DFT results

amorphous SiO2 with 4.1 OH per nm², C atom (in C2H2; bonded to H and C, and to Si of the surface) of reacted C2H2 (inserted into a surface Si-O bond), coverage 0.69 per nm² by HSE06 ΔSCF on r2SCAN+rVV10 geometries (remark: its lab check passed, but had no case like this; one small patch, and a learned potential made the glass; the surface is metastable, as it has a lower form; other products may be lower) -> C 1s core-electron binding energy (CEBE) from the adsorbate-free substrate's vacuum level on a scale anchored to one measured line 290.00 eV